First-principles data

| compound | space group | system | method | remark | result |
|---|---|---|---|---|---|
| baddeleyite-type hafnium oxide | - | hydrogen-hydrogen pair ($\mathrm{H_{i}}$–$\mathrm{H_{i}}$), total magnetization (μB): 1 for q = -1, 0 for q = -2, metastable minimum for q = -2 | HSE06 hybrid DFT | one charge is never the lowest (negative U); the pair isn't bound at some charges; one vibration describes it poorly; the host also self-traps holes; such values missed their lab check | PL band width W(0 K) for hole capture by the -2 state 0.47 eV |
| β-silicon nitride | P6$_{3}$/m | titanium interstitial, net spin moment: 1 μB for charge -1, 0 μB for charge -2 | r2SCAN meta-GGA | one charge is never the lowest (negative U); such values missed their lab check | PL band width W(0 K) for hole capture by the -2 state 0.61 eV |
| zincblende Si$_{0.5}$Ge$_{0.5}$ | - | mercury on the silicon site, alloy with ordered site occupancy, spin-only moment 2 μ_B at charge state 0, 1 μ_B at charge state -1 | r2SCAN meta-GGA | the spin is unsure; such values missed their lab check | PL band width W(0 K) for hole capture by the -1 state 0.06 eV |
| alpha-gallium nitride | - | nitrogen-on-gallium antisite, total magnetization (μB): 0 for q = 0, 1 for q = -1, metastable minimum for q = 0 | HISS | such values missed their lab check | FWHM at 0 K of the luminescence from electron capture by a centre of charge 0 0.41 eV; PL band width W(0 K) for hole capture by the -1 state 0.50 eV |
| β-Ga2O3 | C2/m | As on O's site, on the O site with 4 Ga neighbours at a mean 2.01 Å, net spin 0 μB at charge +3 and 1 μB at charge +2, in a metastable form at charge +2 | DD-r2SCAN | it has rearranged away from the named sites; one charge is never the lowest (negative U); the host also self-traps holes; such values missed their lab check | PL band width W(0 K) for hole capture by the +2 state 0.63 eV |
| silicon-I | - | arsenic-vacancy complex ($\mathrm{As_{Si}}$–$\mathrm{V_{Si}}$), net spin moment: 1 μB for charge 0, 0 μB for charge -1 | HSE06 hybrid DFT | the spin is unsure; such values missed their lab check | PL band width W(0 K) for hole capture by the -1 state 0.07 eV |
| 4H-silicon carbide | - | beryllium on the carbon site, quasi-cubic C site, spin moment 1 μB in charge state +3 and 0 μB in charge state +2 | HSE06 hybrid DFT | it has rearranged away from the named sites; such values missed their lab check | FWHM at 0 K of the luminescence from electron capture by a centre of charge +3 0.41 eV |
| monoclinic zirconia | P2$_{1}$/c | germanium on the zirconium site, net spin moment: 0 μB for charge 0, 1 μB for charge -1 | DD-r2SCAN | one charge is never the lowest (negative U); the host also self-traps holes; such values missed their lab check | PL band width W(0 K) for hole capture by the -1 state 0.49 eV |
| alpha-alumina | - | selenium on the oxygen site, net spin moment: 0 μB for charge +6, 1 μB for charge +5 | HSE06 hybrid DFT | it has rearranged away from the named sites; an unsure charge correction; such values missed their lab check | FWHM at 0 K of the luminescence from electron capture by a centre of charge +6 0.77 eV |
| rutile TiO2 | P42/mnm | Ag on Ti's site, net spin 0 μB at charge -1 and 1 μB at charge -2, in a metastable form at charge -2 | r2SCAN meta-GGA | the spin is unsure; a lower electronic state was found; depends on the cell's size; such values missed their lab check | FWHM at 0 K of the luminescence from electron capture by a centre of charge -1 0.52 eV |
| monoclinic IGZO | P2/m | lithium-vacancy pair ($\mathrm{Li_{Zn}}$–$\mathrm{V_{In}}$), with an ordered cation distribution, In sublattice site surrounded by 6 O at 2.19 Å on average, net spin moment 1 μB when the charge is -1 and 2 μB when it is -2, in a metastable geometry when it is -1 | HISS | may be a broken-symmetry spin state; one charge is never the lowest (negative U); such values missed their lab check | FWHM at 0 K of the luminescence from electron capture by a centre of charge -1 0.55 eV |
| monoclinic ordered Hf$_{0.5}$Zr$_{0.5}$O$_{2}$ | Pc | cobalt on the hafnium site, total magnetization (μB): 2 for q = +1, 3 for q = 0, metastable minimum for q = 0 | HISS | the same atoms are lower as another defect; a lower electronic state was found; such values missed their lab check | FWHM at 0 K of the luminescence from electron capture by a centre of charge +1 0.55 eV |